DFT results

| Compound | Symmetry | Case | Functional | Result |
|---|---|---|---|---|
| BiScTeO6 | P-31c | - | DFT (r2SCAN) | theoretical density 6.52 g/cm³; signed distance to the hull of all other phases (positive above) 24 meV/atom; E_coh 4.80 eV per atom |
| Zn2AsSe | P-4m2 | - | DFT (r2SCAN) | calculated band gap 0.00 eV |
| CdPdO3 | R-3 | - | r²SCAN+rVV10 | net magnetization 0.00 Bohr magnetons per atom |
| K4MgP14 | P2/c | - | LAK | theoretical density 1.89 g/cm³; signed distance to the hull of all other phases (positive above) 17 meV/atom |
| ThSnNSeI | Pmmn | temperature: 300 | Boltzmann equation in r²SCAN+rVV10 | directionally averaged lattice thermal conductivity κ_L at room temperature from the r2SCAN phonon BTE 3.33 W/(m·K); smallest principal value of the lattice thermal conductivity tensor at room temperature from the Boltzmann transport equation with r²SCAN 0.28 W/(m·K); κ_L anisotropy (max/min) at room temperature from the r²SCAN phonon BTE 18.00; average relative linewidth ⟨Γ/ω⟩ at room temperature from the r2SCAN phonon Boltzmann equation 2.91 %; ratio of coherence conductivity κ_c to total lattice thermal conductivity κ_L at room temperature (BTE with the r2SCAN functional) 3.41 % |
| KOH | Cmc21 | - | r²SCAN+rVV10 | bulk modulus 33 GPa |
| Y5Bi2O6F9 | C2 | - | DFT (r2SCAN) | calculated band gap 4.02 eV |
| RbY2BiAl2Ti2O12 | Cm | - | DFT (r2SCAN) | cell volume per atom 11.3 Å³ per atom |
| Se6S2 | P21/c | - | DFT (r2SCAN) | calculated direct band gap 1.86 eV |
| FeCoGa | P-3m1 | - | DFT (r2SCAN) | net magnetization 1.31 Bohr magnetons per atom |
| Hg2CdZnSe4 | I-42m | temperature: 300 | r²SCAN+rVV10 | κ_L along c at room temperature (r2SCAN-BTE) 0.48 W/(m·K) |
| ZnSb2 | P41212 | - | hybrid DFT (HSE06) | calculated direct band gap 1.38 eV |